Crystal	Case	Method	Remark	Minimum interatomic distance to Ge [Å]
an extra Ge atom in amorphous La2O3	charge +4, mean over cells' lowest sites	DFT (r2SCAN)	this method missed its lab check; a learned potential made the glass	1.75